Formula  Symmetry  System  Functional  Remark  Result
rhombohedral BaTiO3  R3m  Cl on O's site, with the pure elements as reservoirs  r2SCAN with HSE06 band edges  not checked against measurements  E_form (EF at midgap) 2.02 eV; energetically most favorable charge state, Fermi level halfway between VBM and CBM 1 e
rutile stannic oxide  -  Pb-on-Sn substitution (PbSn), with the pure elements as reservoirs  rev-vdW-DF2 with HSE06 band edges  not checked against measurements  E_form (EF at midgap) 2.91 eV; energetically most favorable charge state, Fermi level halfway between VBM and CBM 0.00 e
InAl7N8  Cm  interstitial Ta, an ordered alloy, with the pure elements as reservoirs  r2SCAN with HSE06 band edges  a lower state may be missing; an unsure finite-size correction; not checked against measurements  E_form (EF at midgap) 6.99 eV; energetically most favorable charge state, Fermi level halfway between VBM and CBM 3 e
α-quartz germanium oxide  P3121, no. 152  interstitial H atom (H_{i}), with the pure elements as reservoirs  r2SCAN with HSE06 band edges  not checked against measurements  E_form (EF at midgap) -0.58 eV; energetically most favorable charge state, Fermi level halfway between VBM and CBM 1 e
alpha-silicon nitride  P31c, no. 159  Se-on-N substitution (SeN), on the 6c site with 3 Si neighbours at a mean 1.73 Å, with the pure elements as reservoirs  hybrid DFT (HSE06)  not checked against measurements  E_form (EF at midgap) 5.48 eV; energetically most favorable charge state, Fermi level halfway between VBM and CBM 1 e; E_f(q = +1, EF = E_VBM) 2.41 eV; E_f(q = -1, EF = E_VBM) 10.69 eV; E_f(q = -3, EF = E_VBM) 20.60 eV
ordered Hf0.5Zr0.5O2  Cmmm, no. 65  La-on-Zr substitution (LaZr), with the pure elements as reservoirs  rev-vdW-DF2 with HSE06 band edges  not checked against measurements  E_form (EF at midgap) 1.88 eV; energetically most favorable charge state, Fermi level halfway between VBM and CBM -1 e
c-boron arsenide  -  Na-on-B substitution (NaB), with the pure elements as reservoirs  rev-vdW-DF2 with HSE06 band edges  not converged with the cell's size; not checked against measurements  E_form (EF at midgap) 4.50 eV; energetically most favorable charge state, Fermi level halfway between VBM and CBM 0.00 e
MgO (magnesia)  Fm-3m, no. 225  interstitial Cu atom (Cu_{i}), with the pure elements as reservoirs  r2SCAN with HSE06 band edges  a lower state may be missing; not checked against measurements  E_form (EF at midgap) 6.90 eV; energetically most favorable charge state, Fermi level halfway between VBM and CBM 1 e
ZnInGaO4 (indium gallium zinc oxide)  R3m, no. 160  Na-on-In substitution (NaIn), with the pure elements as reservoirs  hybrid DFT (HSE06)  not checked against measurements  E_form (EF at midgap) 3.70 eV; energetically most favorable charge state, Fermi level halfway between VBM and CBM -2 e; E_f(q = 0, EF = E_VBM) 5.00 eV; E_f(q = -1, EF = E_VBM) 5.79 eV; E_f(q = -2, EF = E_VBM) 6.76 eV
α-Al2O3  R-3c  interstitial H, with the pure elements as reservoirs  rev-vdW-DF2 with HSE06 band edges  not checked against measurements  E_form (EF at midgap) 1.81 eV; energetically most favorable charge state, Fermi level halfway between VBM and CBM 1 e
α-stannous oxide  P4/nmm, no. 129  P-on-Sn substitution (PSn), with the pure elements as reservoirs  r2SCAN+rVV10 with HSE06 band edges  an unsure finite-size correction; not checked against measurements  E_form (EF at midgap) 0.94 eV; energetically most favorable charge state, Fermi level halfway between VBM and CBM 1 e
2H-molybdenum diselenide  -  interstitial As atom (As_{i}), with the pure elements as reservoirs  rev-vdW-DF2 with HSE06 band edges  a lower state may be missing; not checked against measurements  E_form (EF at midgap) 3.57 eV; energetically most favorable charge state, Fermi level halfway between VBM and CBM -1 e
zinc-blende ZnSe  F-43m  interstitial Ni, with the pure elements as reservoirs  rev-vdW-DF2 with HSE06 band edges  a lower state may be missing; not checked against measurements  E_form (EF at midgap) 1.94 eV; energetically most favorable charge state, Fermi level halfway between VBM and CBM 0.00 e
α-quartz silicon dioxide  P3221, no. 154  interstitial Ar atom (Ar_{i}), with the pure elements as reservoirs  r2SCAN with HSE06 band edges  a lower state may be missing; not checked against measurements  E_form (EF at midgap) 3.08 eV; energetically most favorable charge state, Fermi level halfway between VBM and CBM 0.00 e
ScAl7N8  Cm  Ba on Sc's site, an ordered alloy, with the pure elements as reservoirs  hybrid DFT (HSE06)  a hybrid suits this metal reservoir poorly; not checked against measurements  E_form (EF at midgap) 7.23 eV; energetically most favorable charge state, Fermi level halfway between VBM and CBM -1 e; E_f(q = +2, EF = E_VBM) 6.11 eV; E_f(q = +1, EF = E_VBM) 6.78 eV; E_f(q = 0, EF = E_VBM) 8.04 eV; E_f(q = -1, EF = E_VBM) 9.92 eV
ZnTe  F-43m  I on Te's site, with the pure elements as reservoirs  rev-vdW-DF2 with HSE06 band edges  not checked against measurements  E_form (EF at midgap) 0.66 eV; energetically most favorable charge state, Fermi level halfway between VBM and CBM 1 e
fluorite calcium fluoride  -  interstitial O atom (O_{i}), with the pure elements as reservoirs  hybrid DFT (HSE06)  a lower state may be missing; the guest may have taken a host atom's site; not checked against measurements  E_form (EF at midgap) 2.75 eV; energetically most favorable charge state, Fermi level halfway between VBM and CBM -1 e; E_f(q = -1, EF = E_VBM) 7.47 eV; E_f(q = -2, EF = E_VBM) 12.44 eV
zinc-blende indium(III) arsenide  -  Se-on-As substitution (SeAs), with the pure elements as reservoirs  hybrid DFT (HSE06)  not checked against measurements  E_form (EF at midgap) -0.91 eV; energetically most favorable charge state, Fermi level halfway between VBM and CBM 1 e; E_f(q = +1, EF = E_VBM) -1.13 eV
1T-hafnium disulphide  -  C-on-S substitution (CS), with the pure elements as reservoirs  r2SCAN+rVV10 with HSE06 band edges  not checked against measurements  E_form (EF at midgap) 5.01 eV; energetically most favorable charge state, Fermi level halfway between VBM and CBM -2 e
BN  F-43m  Cl on N's site, with the pure elements as reservoirs  hybrid DFT (HSE06)  not checked against measurements  E_form (EF at midgap) 9.24 eV; energetically most favorable charge state, Fermi level halfway between VBM and CBM 2 e; E_f(q = +2, EF = E_VBM) 3.45 eV; E_f(q = +1, EF = E_VBM) 7.96 eV; E_f(q = 0, EF = E_VBM) 13.02 eV; E_f(q = -1, EF = E_VBM) 18.54 eV
ordered In0.75Al0.25As  P-43m, no. 215  Ge-on-In substitution (GeIn), an ordered alloy, with the pure elements as reservoirs  r2SCAN+rVV10 with HSE06 band edges  not checked against measurements  E_form (EF at midgap) 0.79 eV; energetically most favorable charge state, Fermi level halfway between VBM and CBM 1 e
t-zirconium oxide  -  Na-on-Zr substitution (NaZr), with the pure elements as reservoirs  hybrid DFT (HSE06)  a hybrid suits this metal reservoir poorly; not checked against measurements  E_form (EF at midgap) 7.14 eV; energetically most favorable charge state, Fermi level halfway between VBM and CBM -3 e; E_f(q = -1, EF = E_VBM) 12.45 eV; E_f(q = -3, EF = E_VBM) 15.75 eV
diamond cubic Si  Fd-3m  In on Si's site, with the pure elements as reservoirs  r2SCAN with HSE06 band edges  not checked against measurements  E_form (EF at midgap) 1.44 eV; energetically most favorable charge state, Fermi level halfway between VBM and CBM -1 e
ferroelectric LN  -  Zr-on-Li substitution (ZrLi), with the pure elements as reservoirs  rev-vdW-DF2 with HSE06 band edges  not checked against measurements  E_form (EF at midgap) -4.97 eV; energetically most favorable charge state, Fermi level halfway between VBM and CBM 3 e
tetragonal PbTiO3  P4mm  Cl on O's site, on the 1b site with 1 Ti neighbours at a mean 1.76 Å, with the pure elements as reservoirs  hybrid DFT (HSE06)  not checked against measurements  E_form (EF at midgap) 1.85 eV; energetically most favorable charge state, Fermi level halfway between VBM and CBM 1 e; E_f(q = +1, EF = E_VBM) 0.28 eV; E_f(q = 0, EF = E_VBM) 2.60 eV
ordered Ge0.25Si0.75  P-4m2, no. 115  Zn-on-Ge substitution (ZnGe), an ordered alloy, with the pure elements as reservoirs  rev-vdW-DF2 with HSE06 band edges  not checked against measurements  E_form (EF at midgap) 1.76 eV; energetically most favorable charge state, Fermi level halfway between VBM and CBM -2 e
rhombohedral yttrium oxyfluoride  -  C-on-O substitution (CO), in the growth that favours it most, with chemical potentials relative to the elements of -0.14 eV for C and -5.94 eV for O  r2SCAN with HSE06 band edges  not checked against measurements  E_form (EF at midgap) 3.77 eV
B-Ta2O5  C2/c  vanadium (V, which isn't a vacancy) on Ta's site, with the pure elements as reservoirs  hybrid DFT (HSE06)  a hybrid suits this metal reservoir poorly; not checked against measurements  E_form (EF at midgap) 2.66 eV; energetically most favorable charge state, Fermi level halfway between VBM and CBM -1 e; E_f(q = +2, EF = E_VBM) 0.44 eV; E_f(q = 0, EF = E_VBM) 2.72 eV; E_f(q = -1, EF = E_VBM) 5.04 eV; E_f(q = -2, EF = E_VBM) 8.30 eV
ferroelectric lithium tantalate  R3c, no. 161  Al-on-Li substitution (AlLi), with the pure elements as reservoirs  rev-vdW-DF2 with HSE06 band edges  not checked against measurements  E_form (EF at midgap) -2.61 eV; energetically most favorable charge state, Fermi level halfway between VBM and CBM 2 e
zinc-blende GeSi  F-43m  Ta on Si's site, with the pure elements as reservoirs  hybrid DFT (HSE06)  a hybrid suits this metal reservoir poorly; not checked against measurements  E_form (EF at midgap) 3.74 eV; energetically most favorable charge state, Fermi level halfway between VBM and CBM 0.00 e; E_f(q = +1, EF = E_VBM) 3.33 eV; E_f(q = 0, EF = E_VBM) 3.74 eV; E_f(q = -1, EF = E_VBM) 4.50 eV
cubic gallium(III) arsenide  -  Pb-on-Ga substitution (PbGa), with the pure elements as reservoirs  hybrid DFT (HSE06)  not checked against measurements  E_form (EF at midgap) 1.74 eV; energetically most favorable charge state, Fermi level halfway between VBM and CBM 1 e; E_f(q = +1, EF = E_VBM) 1.06 eV; E_f(q = 0, EF = E_VBM) 2.40 eV
As2Se3 (arsenic(III) selenide)  C2/m, no. 12  C-on-As substitution (CAs), on the 4i site with 3 Se neighbours at a mean 2.47 Å, with the pure elements as reservoirs  r2SCAN+rVV10 with HSE06 band edges  not checked against measurements  E_form (EF at midgap) 3.12 eV; energetically most favorable charge state, Fermi level halfway between VBM and CBM 1 e